| formula | space group | system | functional | median free path (heat carriers) [nm] | median speed (heat carriers) [km/s] | median lifetime (heat carriers) [ps] |
|---|---|---|---|---|---|---|
| CaMg6ZnO8 | P4/mmm | 600 K | r2SCAN meta-GGA | 33 | 5.2 | 7.2 |